Calculated properties

In5AlP6 in R3 was studied in SevenNet-0 (machine-learned potential), where its B0 equals 58 GPa. Within HSE06, PdCuPO in P4/nmm is found to have a mean atomic volume of 16.2 A^3/atom. Ga3P2As in P3m1 (+3% biaxial strain in the (0001) plane) was studied in r2SCAN0, where its calculated band gap equals 2.35 eV. Within HSE06, magnesium telluride in P42/mnm is found to have a calculated direct band gap of 3.278 eV. Experimentally, MgTe (zincblende, F-43m) has a band gap of 3.4 eV (direct, low temperature).